Calculated properties

| Compound | System | Functional | Remark | net areal density of Ir atoms added per cycle at 400 °C [atoms/nm²] |
|---|---|---|---|---|
| thermal Ir ALD on Ir(100) using (MeCp)Ir(CHD) followed by CH3OH | doses: 10 Pa for 2 s then 100 Pa for 10 s, with 5 s purges, chd: 1,3-cyclohexadiene | a mean-field microkinetic model on optB88-vdW//rev-vdW-DF2 (worse than guessing on published processes) | this model missed its lab check; the precursor already loosens a ligand as it lands; the model has no sink for the precursor's carbon, so any that stays limits growth; no growth of Ir, with solid C favoured; that may be false, as this functional puts deposition too far uphill; not yet steady | 0.0080 |